Calculated properties

At the DFT-PBEsol level, hexagonal Cl6Eu2Sn (P-62m) shows a PBEsol bandgap without the f bands for the valence state in the Hubbard-I approximation of 3.3 eV.

At the DFT-PBEsol level, monoclinic Ge4InNi2Tm4 (C2/m) shows a PBEsol bandgap without the f bands for the valence state in the Hubbard-I approximation of 0.0 eV.